{"formula": "gas-phase dissociative ionization e⁻ + Te(OH)(OtBu) → Te(OH)⁺ + OtBu + 2 e⁻", "xc": "B2GP-PLYP-D3(BJ)//ωB97X-D3(BJ)", "remark": "not checked against measurements", "0 K thermochemical threshold energy [eV]": 11.05}
{"formula": "gas-phase dissociative ionization e⁻ + LaCp2H → LaCp2 + H⁺ + 2 e⁻", "xc": "PBE0-D3(BJ)//ωB97X-D3(BJ)", "remark": "not checked against measurements", "0 K thermochemical threshold energy [eV]": 16.40}
{"formula": "the gas-phase dissociative electron attachment e⁻ + HfCl3(hmds) → HfCl2(hmds) + Cl⁻", "case": "hmds: bis(trimethylsilyl)amido", "xc": "PBE0-D3(BJ)//ωB97X-D3(BJ)", "remark": "not checked against measurements", "0 K thermochemical threshold energy [eV]": 1.67}
{"formula": "the gas-phase dissociative electron attachment e⁻ + Pt(C2H4)(CO)2 → Pt(CO)2⁻ + C2H4", "xc": "CCSD(T)//ωB97X-D3(BJ)", "remark": "not checked against measurements", "0 K thermochemical threshold energy [eV]": 0.16}
{"formula": "gas-phase dissociative ionization e⁻ + InMe(NMe2) → InMe + NMe2⁺ (rearranged) + 2 e⁻", "xc": "r2SCAN-D4//ωB97X-D3(BJ)", "remark": "not checked against measurements", "0 K thermochemical threshold energy [eV]": 7.05}
{"formula": "gas-phase dissociative electron attachment e⁻ + YH(NEtMe)2 → YH(NEtMe) + NEtMe⁻", "xc": "PBE0-D3(BJ)//ωB97X-D3(BJ)", "remark": "not checked against measurements", "0 K thermochemical threshold energy [eV]": 3.04}
{"formula": "gas-phase dissociative ionization e⁻ + Nb(O)HEt2 → NbHEt2 + O⁺ + 2 e⁻", "xc": "r2SCAN-D4//ωB97X-D3(BJ)", "remark": "not checked against measurements", "0 K thermochemical threshold energy [eV]": 21.48}
{"formula": "gas-phase dissociative ionization e⁻ + AsMe2(SiMe3) → AsMe(SiMe3)⁺ (rearranged) + CH3 + 2 e⁻", "xc": "r2SCAN-D4//ωB97X-D3(BJ)", "remark": "not checked against measurements", "0 K thermochemical threshold energy [eV]": 9.65}
{"formula": "the gas-phase dissociative electron attachment e⁻ + InCl2(iPr-amd) → InCl2 + iPr-amd⁻", "case": "iPr-amd: N,N'-diisopropylacetamidinato", "xc": "PBE0-D3(BJ)//ωB97X-D3(BJ)", "remark": "not checked against measurements", "0 K thermochemical threshold energy [eV]": 1.74}
{"formula": "gas-phase ion-pair formation e⁻ + Al(allyl)3 → Al(allyl)2⁺ + allyl⁻ + e⁻", "xc": "CCSD(T)//ωB97X-D3(BJ)", "remark": "not checked against measurements", "0 K thermochemical threshold energy [eV]": 8.17}
{"formula": "the gas-phase dissociative electron attachment e⁻ + MgCpCl → MgCl + Cp⁻", "xc": "ωB97M-V//ωB97X-D3(BJ)", "remark": "not checked against measurements", "0 K thermochemical threshold energy [eV]": 1.85}
{"formula": "gas-phase dissociative ionization e⁻ + SiMe2(NMe2)2 → SiMe2(NMe2) + NMe2⁺ (rearranged) + 2 e⁻", "xc": "CCSD(T)//ωB97X-D3(BJ)", "remark": "not checked against measurements", "0 K thermochemical threshold energy [eV]": 9.89}
{"formula": "gas-phase dissociative ionization e⁻ + Ti(OtBu)4 → Ti(OtBu)3⁺ + OtBu + 2 e⁻", "xc": "ωB97M-V//ωB97X-D3(BJ)", "remark": "not checked against measurements", "0 K thermochemical threshold energy [eV]": 10.47}
{"formula": "gas-phase dissociative ionization e⁻ + As(NH2)(NHtBu)2 → As(NH2)(NHtBu)⁺ + NHtBu + 2 e⁻", "xc": "PBE0-D3(BJ)//ωB97X-D3(BJ)", "remark": "not checked against measurements", "0 K thermochemical threshold energy [eV]": 8.56}
{"formula": "electron-induced ion-pair dissociation of gaseous SeH(NiPr₂) into the SeH⁻ anion and a rearranged NiPr₂⁺ cation", "xc": "PBE0-D3(BJ)//ωB97X-D3(BJ)", "remark": "not checked against measurements", "0 K thermochemical threshold energy [eV]": 4.44}
{"formula": "gas-phase dissociative electron attachment e⁻ + TaO(OH)(OtBu)2 → Ta(OH)(OtBu)2 + O⁻", "xc": "ωB97M-V//ωB97X-D3(BJ)", "remark": "not checked against measurements", "0 K thermochemical threshold energy [eV]": 6.38}
{"formula": "gas-phase dissociative electron attachment e⁻ + S(OEt)2 → S(OEt)⁻ + OEt", "xc": "B2GP-PLYP-D3(BJ)//ωB97X-D3(BJ)", "remark": "not checked against measurements; a structure keeps a stray imaginary mode", "0 K thermochemical threshold energy [eV]": 1.05}
{"formula": "gas-phase dissociative electron attachment e⁻ + Zr(vinyl)(NMe2)3 → Zr(vinyl)(NMe2)2 + NMe2⁻", "xc": "PBE0-D3(BJ)//ωB97X-D3(BJ)", "remark": "not checked against measurements", "0 K thermochemical threshold energy [eV]": 3.24}
{"formula": "reaction Sn(GeH₃)Cl₃(g) + e⁻ → SnCl₃⁻(g) + GeH₃⁺(g) + e⁻", "xc": "CCSD(T)//ωB97X-D3(BJ)", "remark": "not checked against measurements", "0 K thermochemical threshold energy [eV]": 6.56}
{"formula": "the gas-phase dissociative ionization e⁻ + WCl5(NEt2) → WCl4(NEt2) + Cl⁺ + 2 e⁻", "xc": "ωB97M-V//ωB97X-D3(BJ)", "remark": "not checked against measurements", "0 K thermochemical threshold energy [eV]": 14.91}
{"formula": "gas-phase dissociative ionization e⁻ + LaH(NEtMe)2 → La(NEtMe)2⁺ (rearranged) + H + 2 e⁻", "xc": "r2SCAN-D4//ωB97X-D3(BJ)", "remark": "not checked against measurements", "0 K thermochemical threshold energy [eV]": 7.30}
{"formula": "the gas-phase dissociative electron attachment e⁻ + Cr(CO)4(N2) → Cr(CO)3(N2)⁻ + CO", "xc": "ωB97M-V//ωB97X-D3(BJ)", "remark": "not checked against measurements; the double hybrid and the other functionals disagree", "0 K thermochemical threshold energy [eV]": 0.16}
{"formula": "gas-phase dissociative ionization e⁻ + Mo(NtBu)(NMe2)2 → Mo(NtBu)(NMe2) + NMe2⁺ (rearranged) + 2 e⁻", "xc": "B2GP-PLYP-D3(BJ)//ωB97X-D3(BJ)", "remark": "not checked against measurements; a ground state's spin is unsure", "0 K thermochemical threshold energy [eV]": 9.17}
{"formula": "gas-phase dissociative ionization e⁻ + La(NH2)(OiPr)2 → La(NH2)(OiPr)⁺ + OiPr + 2 e⁻", "xc": "B2GP-PLYP-D3(BJ)//ωB97X-D3(BJ)", "remark": "not checked against measurements", "0 K thermochemical threshold energy [eV]": 9.55}
{"formula": "gas-phase ion-pair formation e⁻ + Ti(NMe2)(OH)3 → Ti(OH)3⁻ + NMe2⁺ (rearranged) + e⁻", "xc": "r2SCAN-D4//ωB97X-D3(BJ)", "remark": "not checked against measurements", "0 K thermochemical threshold energy [eV]": 8.96}
{"formula": "gas-phase dissociative electron attachment e⁻ + Ge(vinyl)3 → Ge(vinyl)2⁻ + C2H3", "xc": "CCSD(T)//ωB97X-D3(BJ)", "remark": "not checked against measurements", "0 K thermochemical threshold energy [eV]": 1.36}
{"formula": "the gas-phase dissociative electron attachment e⁻ + WCl5(SH) → WCl5⁻ + SH", "xc": "CCSD(T)//ωB97X-D3(BJ)", "remark": "not checked against measurements; a large triples correction", "0 K thermochemical threshold energy [eV]": -2.04}
{"formula": "gas-phase dissociative electron attachment e⁻ + Mn(OH)(acac) → Mn(OH) + acac⁻", "case": "acac: acetylacetonato", "xc": "PBE0-D3(BJ)//ωB97X-D3(BJ)", "remark": "not checked against measurements", "0 K thermochemical threshold energy [eV]": 1.66}
{"formula": "gas-phase dissociative electron attachment e⁻ + MnEt(CO)4 → MnEt(CO)3⁻ + CO", "xc": "ωB97M-V//ωB97X-D3(BJ)", "remark": "not checked against measurements; the double hybrid and the other functionals disagree", "0 K thermochemical threshold energy [eV]": 0.01}
{"formula": "the gas-phase ion-pair formation e⁻ + AsCl2(OiPr) → AsCl(OiPr)⁺ + Cl⁻ + e⁻", "xc": "CCSD(T)//ωB97X-D3(BJ)", "remark": "not checked against measurements", "0 K thermochemical threshold energy [eV]": 7.34}
{"formula": "the gas-phase ion-pair formation e⁻ + TeH(NiPr2) → Te(NiPr2)⁺ + H⁻ + e⁻", "xc": "r2SCAN-D4//ωB97X-D3(BJ)", "remark": "not checked against measurements; a ground state's spin is unsure", "0 K thermochemical threshold energy [eV]": 8.69}
{"formula": "gas-phase dissociative electron attachment e⁻ + BMe2(hfac) → BMe(hfac)⁻ + CH3", "case": "hfac: hexafluoroacetylacetonato", "xc": "ωB97M-V//ωB97X-D3(BJ)", "remark": "not checked against measurements", "0 K thermochemical threshold energy [eV]": -0.10}